Calculated properties

At the r²SCAN level, Mn3Os2Ir4 intermetallic (space group #139) shows a ρ_calc of 17.61 g/cm³, a decomposition energy (negative if stable) of 38 meV/atom, a cohesive energy of 6.30 eV per atom and a total DOS at the Fermi energy of 0.61 per eV per atom.
According to r²SCAN, SrLaPt6P2 (strontium lanthanum platinum phosphide) (space group #129) has a ρ_calc of 13.10 g/cm³, a decomposition energy (negative if stable) of -2 meV/atom, a cohesive energy of 5.70 eV per atom and a total DOS at the Fermi energy of 0.41 per eV per atom.
At the r²SCAN+rVV10 level, Cu2Nb2Se3S (space group P21/c) (no spin) shows a ρ_calc of 6.76 g/cm³, a cohesive energy of 4.89 eV per atom and a total DOS at the Fermi energy of 0.032 per eV per atom.
At the r²SCAN level, Ca4Ga7AlO16 (calcium gallium aluminum oxide) (space group #6) shows a ρ_calc of 4.94 g/cm³, a decomposition energy (negative if stable) of 23 meV/atom and a cohesive energy of 5.30 eV per atom.
At the r²SCAN level, In2W3N6 (indium tungsten nitride) (space group #182) shows a ρ_calc of 11.45 g/cm³, a decomposition energy (negative if stable) of 78 meV/atom, a cohesive energy of 5.55 eV per atom and a total DOS at the Fermi energy of 0.04 per eV per atom.
At the r²SCAN level, SrCuAs (strontium copper arsenide) (space group #198) shows a ρ_calc of 5.36 g/cm³ and a cohesive energy of 3.67 eV per atom.
At the r²SCAN+rVV10 level, InHf3S6 (indium hafnium sulfide) (space group #12) shows a ρ_calc of 5.62 g/cm³, a decomposition energy (negative if stable) of 41 meV/atom, a cohesive energy of 5.70 eV per atom and a total DOS at the Fermi energy of 0.27 per eV per atom.
At the r²SCAN level, KCo3O6 (space group Cmcm) shows a ρ_calc of 4.03 g/cm³ and a cohesive energy of 4.59 eV per atom.
According to r²SCAN, Pb4Mg2Nb3SbO20 (space group Amm2) has a ρ_calc of 7.05 g/cm³, a decomposition energy (negative if stable) of 77 meV/atom and a cohesive energy of 5.03 eV per atom.
According to r²SCAN, TlBa2TaO6 (thallium barium tantalum oxide) (space group #225) has a ρ_calc of 8.37 g/cm³, a decomposition energy (negative if stable) of -35 meV/atom and a cohesive energy of 5.77 eV per atom.
According to HSE, RbDyTe2 (rubidium dysprosium telluride) (space group #166) has a ρ_calc of 5.57 g/cm³ and a decomposition energy (negative if stable) of -139 meV/atom.
At the r²SCAN level, Mn2Ti3SnO12 (manganese titanium tin oxide) (space group #113) shows a ρ_calc of 5.06 g/cm³, a decomposition energy (negative if stable) of 37 meV/atom and a cohesive energy of 5.82 eV per atom.
At the r²SCAN level, GdSiO3 (space group #14) shows a ρ_calc of 4.99 g/cm³, a decomposition energy (negative if stable) of 188 meV/atom and a cohesive energy of 6.56 eV per atom.
At the GGA-PBEsol level, Pt2AlGe (platinum aluminum germanide) (space group #14) shows a ρ_calc of 12.88 g/cm³, a decomposition energy (negative if stable) of 31 meV/atom and a total DOS at the Fermi energy of 0.22 per eV per atom.
According to r²SCAN, Ba3Sr4Ge13 (barium strontium germanide) (space group #11) has a ρ_calc of 5.26 g/cm³, a cohesive energy of 3.75 eV per atom and a total DOS at the Fermi energy of 0.17 per eV per atom.
At the r²SCAN+rVV10 level, Rb2TlAs2Cl9 (space group #164) shows a ρ_calc of 3.67 g/cm³, a decomposition energy (negative if stable) of 1 meV/atom and a cohesive energy of 2.95 eV per atom.
According to r²SCAN+U+rVV10, MnCrHfO7 (space group R-3) has a ρ_calc of 5.36 g/cm³ and a decomposition energy (negative if stable) of 48 meV/atom.
At the r²SCAN level, PtTa2O7 (platinum tantalum oxide) (space group #15) shows a ρ_calc of 9.61 g/cm³, a decomposition energy (negative if stable) of 21 meV/atom and a cohesive energy of 6.48 eV per atom.
According to r²SCAN, LaBiW2O9 (lanthanum bismuth tungsten oxide) (space group #14) has a ρ_calc of 8.02 g/cm³, a decomposition energy (negative if stable) of 44 meV/atom and a cohesive energy of 6.14 eV per atom.
According to r²SCAN, ZnPd3O6 (zinc palladium oxide) (space group #65) has a ρ_calc of 7.28 g/cm³, a decomposition energy (negative if stable) of -37 meV/atom and a cohesive energy of 3.85 eV per atom.
According to r²SCAN+rVV10, K3Au intermetallic (space group #12) has a ρ_calc of 2.82 g/cm³, a decomposition energy (negative if stable) of 30 meV/atom, a cohesive energy of 1.76 eV per atom and a total DOS at the Fermi energy of 0.36 per eV per atom.
According to r²SCAN, MgCrZr2N4 (space group I-4m2) has a ρ_calc of 5.94 g/cm³, a decomposition energy (negative if stable) of 62 meV/atom, a cohesive energy of 5.93 eV per atom and a total DOS at the Fermi energy of 0.17 per eV per atom.
At the r²SCAN level, Cm3O (space group #182) shows a ρ_calc of 13.06 g/cm³, a decomposition energy (negative if stable) of 93 meV/atom, a cohesive energy of 4.91 eV per atom and a total DOS at the Fermi energy of 0.77 per eV per atom.
According to r²SCAN+rVV10, K3Hg intermetallic (space group #63) has a ρ_calc of 2.58 g/cm³, a decomposition energy (negative if stable) of 31 meV/atom, a cohesive energy of 0.97 eV per atom and a total DOS at the Fermi energy of 0.65 per eV per atom.
According to r²SCAN+U, α-TiO has a ρ_calc of 4.77 g/cm³ and a decomposition energy (negative if stable) of 19 meV/atom. In experiments on it, the density is 4.93 g/cm³ (α, monoclinic, theoretical density).
At the r²SCAN level, LaNiSn2 intermetallic (space group #63) shows a ρ_calc of 7.67 g/cm³, a decomposition energy (negative if stable) of -24 meV/atom, a cohesive energy of 4.47 eV per atom and a total DOS at the Fermi energy of 0.47 per eV per atom.
At the r²SCAN+rVV10 level, SrLa2Ga2ZrN6 (space group Cc) shows a ρ_calc of 6.35 g/cm³, a decomposition energy (negative if stable) of 91 meV/atom and a cohesive energy of 5.51 eV per atom.
According to r²SCAN, CaNi4Ge2 (calcium nickel germanide) (space group #140) has a ρ_calc of 7.07 g/cm³, a decomposition energy (negative if stable) of 29 meV/atom, a cohesive energy of 4.45 eV per atom and a total DOS at the Fermi energy of 0.52 per eV per atom.
According to r²SCAN, AlAsO4 (space group #14) has a ρ_calc of 4.04 g/cm³, a decomposition energy (negative if stable) of 20 meV/atom and a cohesive energy of 5.13 eV per atom. Measurements on AlAsO4 (trigonal, P3121) find a density of 3.25 g/cm³ (298 K).
At the r²SCAN level, GdAg7V8O8F32 (space group P1) shows a ρ_calc of 4.72 g/cm³, a decomposition energy (negative if stable) of 22 meV/atom and a cohesive energy of 4.63 eV per atom.
At the r²SCAN level, TiW2C3 (titanium tungsten carbide) (space group #194) shows a ρ_calc of 12.26 g/cm³, a cohesive energy of 7.72 eV per atom and a total DOS at the Fermi energy of 0.127 per eV per atom.
According to r²SCAN, AgAu2 intermetallic (space group #164) has a ρ_calc of 15.93 g/cm³, a decomposition energy (negative if stable) of 20 meV/atom, a cohesive energy of 3.26 eV per atom and a total DOS at the Fermi energy of 0.26 per eV per atom.